First-principles data

Compound	Symmetry	System	Theory	Result
PtLaSi	I4_1md	-1.5% biaxial strain in the (001) plane, other dimensions held	DFT (LDA)	density of electronic states g(E) within roughly 0.2 eV on either side of the Fermi level 0.639 states/eV per atom; strain-induced change in total energy 8.098 meV atom⁻¹; half-trace of the in-plane stress tensor (compression negative) -4.130 GPa
Cu5Nb	Cmmm	-	hybrid DFT (HSE06)	density of electronic states g(E) within roughly 0.2 eV on either side of the Fermi level 0.263 states/eV per atom
Al3CuTi2	Cmmm	-	hybrid DFT (HSE06)	density of electronic states g(E) within roughly 0.2 eV on either side of the Fermi level 0.293 states/eV per atom; G_VRH 83.29 GPa; isotropic Young's modulus in the Voigt–Reuss–Hill (VRH) scheme 203.1 GPa; Poisson's ratio ν_H in the Hill approximation 0.219; polycrystalline longitudinal elastic wave velocity v_l 7.253 km s⁻¹; polycrystalline transverse sound velocity 4.351 km s⁻¹
Hf3MgC4	Pm-3m	-	DFT-PBEsol	density of electronic states g(E) within roughly 0.2 eV on either side of the Fermi level 0.594 states/eV per atom; G_VRH 116.6 GPa; isotropic Young's modulus in the Voigt–Reuss–Hill (VRH) scheme 294.6 GPa; C11 423.4 GPa; C12 99.80 GPa; C44 93.39 GPa
In2Ni2Sb	P-3m1	on the lattice of Au2In2Sb	WC	density of electronic states g(E) within roughly 0.2 eV on either side of the Fermi level 0.624 states/eV per atom
L12 Al3Ti	-	+1% uniaxial strain along [110], other dimensions held	revTPSS	density of electronic states g(E) within roughly 0.2 eV on either side of the Fermi level 0.586 states/eV per atom; ⟨v_F⟩ 5.190 10⁵ m/s; strain-induced change in total energy 0.724 meV atom⁻¹; uniaxial stress (+ tensile, − compressive) 2.159 GPa
Zn3ZrSc2	P4/mmm	-	r²SCAN+SOC	density of electronic states g(E) within roughly 0.2 eV on either side of the Fermi level 0.799 states/eV per atom
Fe2C	I4/mcm	-	AM05	density of electronic states g(E) within roughly 0.2 eV on either side of the Fermi level 0.919 states/eV per atom; spin polarization around the Fermi energy -36.67 %; highest spin moment of any atom 1.691 Bohr magnetons
CdNi2Sc3	P4/mmm	-	DFT (LDA)	density of electronic states g(E) within roughly 0.2 eV on either side of the Fermi level 0.716 states/eV per atom
Al2Ga3N2As3	I-4m2	on the lattice of Ga3Al2N2P3	mBEEF	density of electronic states g(E) within roughly 0.2 eV on either side of the Fermi level 0.058 states/eV per atom
CsCl-type GaRh	-	-	optB86b-vdW	density of electronic states g(E) within roughly 0.2 eV on either side of the Fermi level 0.433 states/eV per atom; ⟨v_F⟩ 4.624 10⁵ m/s; direction-averaged Drude plasma frequency 5.228 eV; direction-averaged ρλ 13.88 10⁻¹⁶ Ω m²
AlTiAu2	Fm-3m	on the lattice of Zr2TiAl	PBEsol+SOC	density of electronic states g(E) within roughly 0.2 eV on either side of the Fermi level 0.673 states/eV per atom